Simulation summary

Bi2FeO6 (No. 11) / DFT-HSE06 / calculated Eg (direct) 2.30 eV
Ni4Si (No. 87) / DFT-r2SCAN / electrical resistivity of a square nanowire 8 nm wide at room temperature (r2SCAN, with any SOC correction) 20.8 uOhm cm / Drude relaxation time at room temperature 22.8 fs / phonon contribution to the resistivity at 77 K from Ziman's formula with the r2SCAN functional and any spin-orbit coupling (SOC) correction 1.20 uOhm cm / ħω_p (r²SCAN) 4.57 eV / r2SCAN phonon-limited temperature coefficient of resistivity α at room temperature with any correction for spin-orbit coupling 0.383 % per K / resistivity along the most resistive direction divided by that along the least resistive (r²SCAN, any spin-orbit correction included) 1.14
In4BiSb3 (No. 215) / r2SCAN+rVV10 / calculated energy gap 0.00 eV
A15 V3As (Pm-3n), (210) surface / DFT-r2SCAN / vacuum work function 4.28 eV
FeAlSi (No. 107) / r2SCAN+DMFT at 600 K with a fixed double counting, paramagnetic, with an assumed rate for phonons / thermopower S (DMFT, PM phase, 600 K) -64 μV K⁻¹
Zr2Ta2C3 (No. 12) / DFT-r2SCAN / heat of formation -0.84 eV per atom
SrGaSbO5 (No. 2) / DFT-r2SCAN / bulk modulus K 102 GPa
GaMoO4 (No. 109) / HSE06, on the structure from r2SCAN / ε∞ 5.23
CoPt3 (No. 221) / DFT-r2SCAN / ρ 18.44 g/cm3 / E_compound − E_competing phases -3 meV atom⁻¹ / atomization energy per atom 5.58 eV per atom / electronic density of states at the Fermi level N(EF) 0.79 per eV per atom
Ta6Cu8Be15 (No. 225), (110) facet / DFT-r2SCAN / specific surface energy 2.85 J/m^2
La2MgTiO6 (P21/c) / strained cells' stresses (r2SCAN+U) / longitudinal elastic modulus (AMSET input) 279 GPa
CaPr2 (I4/mmm) / DFT-r2SCAN / volume 38.4 A^3/atom